* TiVGeSi3 (space group C2): PBE shortest distance between two atoms 2.512 Å
* 4H-PbI2 (space group P63mc), sheet, 2 layers: PBE0@PBE ionization potential 7.16 eV
* Sn3S2Se4 (space group R3, #146), ultrathin sheet, 1L nanosheet: PET-MAD-S 1.6+D3(BJ) (machine-learned potential) cleavage energy 0.30 J/m²
* boron nitride, O on the N site in a sheet, 1 of 16 replaced: PBEsol work function 1.44 eV
* Hf3SnO8 (space group Immm, #71): HSEsol computed widest gap near the Fermi level 4.300 eV, computed gap between filled and empty levels 4.300 eV
* BTO (space group Pm, #6), neutral Ba vacancy defect, simulation box of 30 atoms: PBEsol mean outward shift of the defect site's first shell of neighbours 0.040 Å, largest shift of a host atom 0.098 Å
* Mg3HgS3Se (space group Pm, #6), neutral Se vacancy defect, simulation box of 32 atoms: PBEsol computed widest gap near the Fermi level 1.843 eV, computed gap between filled and empty levels 1.843 eV
* Cd5S4Se (space group R3m), (11-20) surface, 6.2 Å film: AM05 (remark: doubtful: it includes the strain energy of another functional's geometry) surface energy 0.43 J/m²
* lithium nitride hydride (space group C2/c, #15): r2SCAN (remark: doubtful) lattice constant a 6.833 Å, lattice constant c 4.832 Å
* stishovite (SiO2) (space group P42/mnm), (110) surface, 12.0 Å film: LDA (remark: doubtful: it includes the strain energy of another functional's geometry) surface energy 1.57 J/m² [lab value: SiO2 (amorphous): mean surface energy = 0.259 J/m² (296 K, heat of solution)]
* ordered In0.4Ga0.6As (space group Cm, #8), neutral As vacancy defect (site 2 of 5), 40 atoms per supercell, pure elements as reference: PW91 (remark: doubtful: it includes the strain energy of another functional's geometry) defect formation energy 1.55 eV
* Rb2SnBrCl5 (space group I4mm, #107): PBE+D3 (remark: doubtful) hole mass (harmonic mean over directions) 1.705 m_e
* (100) ordered PtGe0.5Si0.5 surface (space group Pmma, #51), thickness t = 4.9 Å: r2SCAN+rVV10 work function 5.01 eV
* (100) CaAg surface (space group Cmcm, #63), thickness t = 4.1 Å: PBE+D3(BJ) (remark: doubtful) density of states within about 0.2 eV of the Fermi level 0.319 states/eV per atom
* TiMoS4 (space group P-6m2, #187), P on the S site (next to 3 Mo), 1 of 16 replaced: PET-OMat-S (machine-learned potential) (remark: doubtful: it includes the strain energy of another functional's geometry) substitution energy 1.45 eV
* ScInSe3 (space group P3m1, #156), ultrathin sheet, 1L nanosheet: PBE+D3(BJ) mean distance to the nearest neighbour 2.584 Å, height between the outermost atoms 6.688 Å, lattice constant a 3.972 Å
* PbGeSTe (space group R3m): LDA computed widest gap near the Fermi level 0.372 eV, computed gap between filled and empty levels 0.372 eV
* (001) Al4GeO8 surface (space group C2/m, #12), thickness t = 7.6 Å: SevenNet-0 (machine-learned potential) surface energy 1.22 J/m²
* (110) ordered Sc0.8In0.2N surface (space group I4/mmm, #139), thickness t = 6.8 Å: PBE ionization potential 3.82 eV
* ordered Si0.25Ge0.75 (space group P-4m2, #115), Bi on the Si site, 1 of 8 replaced: PBEsol (remark: doubtful) substitution energy 1.24 eV
* BST50 (space group P4mm, #99), neutral O vacancy defect (site 3 of 4), simulation box of 30 atoms: r2SCAN (remark: doubtful: the moment doesn't fit the electron count, so bands are partly filled on this k-mesh) net spin moment of the cell 1.875 μB, largest spin moment on one atom 0.258 μB
* LuAuSn (space group F-43m, #216): r2SCAN (remark: doubtful: the gap is so narrow that the bands may be crossed or inverted) computed smallest direct gap 0.834 eV
* SnGeSi (space group P3m1, #156), As on the Ge site (site 4 of 4), As doping level: 8.33%: PBEsol (remark: doubtful) net spin moment of the cell 0.321 μB, largest spin moment on one atom 0.011 μB
* (100) BiCuSeO surface (space group P4/nmm, #129), thickness t = 3.9 Å: PBE+D4 ionization potential 3.65 eV
* (010) CuAl7 surface (space group Cmmm, #65), thickness t = 11.5 Å: MACE-MPA-0 (machine-learned potential) surface energy 0.83 J/m²
* (11-20) CdZnSSe surface (space group R3m, #160), thickness t = 8.0 Å: PBEsol electron affinity 4.13 eV
* In4TeSeS2 (space group Cm, #8): r2SCAN+D3(BJ) mean electron mass 0.16 electron masses
* Cd4Te3Se (space group R3m), neutral Te vacancy, under -3% of biaxial strain in the (111) plane, 32-atom cell: HSE06@PBE computed widest gap near the Fermi level 1.920 eV, computed gap between filled and empty levels 1.920 eV
* ScGaN2 (space group P3m1), neutral Ga vacancy, 36-atom cell: PBEsol (remark: doubtful) net spin moment of the cell 0.264 μB, largest spin moment on one atom 0.262 μB
* ullmannite (nickel antimony sulfide), (001) slab, thickness t = 5.9 Å: PBEsol density of states within about 0.2 eV of the Fermi level 0.616 states/eV per atom
* Bi3SbS2Te4 (space group Cm): PBE+D4 (remark: doubtful: it includes the strain energy of another functional's geometry) energy of formation -0.27 eV per atom
* Ta2Nb2AsP3 (space group Cm, #8): PBE energy of formation -0.89 eV per atom